Computed values

| Formula | Space group | System | Functional | Remark | one third of the trace of the ¹⁰¹Ru hyperfine tensor [MHz] | Axial component b of the ¹⁰¹Ru hyperfine tensor (A∥ = A$_{iso}$ + 2b) [MHz] |
|---|---|---|---|---|---|---|
| rutile GeO2 | P42/mnm | Ru on Ge's site, charge 0, spin 1, about D2h symmetry, nucleus: Ru with 6 O at 1.95 Å, part of the defect and with the most spin | DD-PBE0 on HSE06 geometries | transition-metal guests' couplings missed their lab check; the orbital term is left out, and may be large | 81.8 | -18.9 |